Simulation summary

Calculations on gaseous TaCl5(PMe3)⁻ (doublet, anion of: pentachloro(trimethylphosphine)tantalum) with ωB97X-D3(BJ) yield a largest angle subtended at Ta by Cl and P of 174 deg.